{"compound": "TlAlBi2", "space_group": "P4/mmm", "method": "DFT-PBE", "density of states within about 0.2 eV of the Fermi level [states/eV per atom]": 0.557}